TPSSh gives silver cyanide (R3m) a computed smallest direct gap of 4.675 eV. CHGNet 0.3.0 (machine-learned potential) gives PbNbNO₂ (P4/mmm) an elastic constant C44 of 48.20 GPa, a Poisson's ratio (Hill average) of 0.346, a longitudinal speed of sound in a polycrystal of 5.505 km/s, a transverse speed of sound in a polycrystal of 2.669 km/s and an elastic Debye temperature of 371.8 K. rev-vdW-DF2 predicts that β-gallium(II) sulfide (P6₃/mmc) (+1.5% uniaxial strain along [11-20], other dimensions held) has a hole mass (harmonic mean over directions) of 0.374 m_e, an energy relative to the unstrained cell of 1.408 meV/atom and a uniaxial stress, positive in tension of 1.603 GPa. PET-OMat-S (machine-learned potential) predicts that Na₂MgH₄ (I4/mmm) has a shear modulus (Hill average) of 21.67 GPa, a Young's modulus (Hill average) of 52.65 GPa, an elastic constant C11 of 57.50 GPa, an elastic constant C12 of 13.80 GPa, an elastic constant C13 of 19.50 GPa and an elastic constant C33 of 56.34 GPa. PET-MAD-S 1.6 (machine-learned potential) predicts that ordered Cs₂AgP₀.₅As₀.₅ (Amm2) (+1.6% biaxial strain in the (100) plane, other dimensions held) has an energy relative to the unstrained cell of 2.358 meV/atom and a mean in-plane stress, positive in tension of 0.633 GPa. vdW-DF2 predicts that LaH2I (R-3m) has a volume of 22.6 Å³/atom. LAK gives Mg₂PdAl (P4/mmm) a density of states within about 0.2 eV of the Fermi level of 0.324 states/eV per atom and a mean Fermi velocity of 9.485 10⁵ m/s. DFT (PBEsol) gives a freestanding sheet of plutonium trichloride a largest spin moment on one atom of 4.639 μB.